r2SCAN meta-GGA predicts that Y2RhPt9 (space group P4/mmm) has a formation energy of -0.7 eV per atom.
r2SCAN meta-GGA gives Hf3NbRu4 (space group Pmmm) an electrons per atom (filled shells, Hf 5d) of 2.9, a band centre from the Fermi level (filled shells, Hf 5d) of -3.39 eV, an electrons per atom (filled shells, Nb 4d) of 4.0, a band centre from the Fermi level (filled shells, Nb 4d) of -3.45 eV, an electrons per atom (filled shells, Ru 4d) of 7.3 and a band centre from the Fermi level (filled shells, Ru 4d) of -3.28 eV.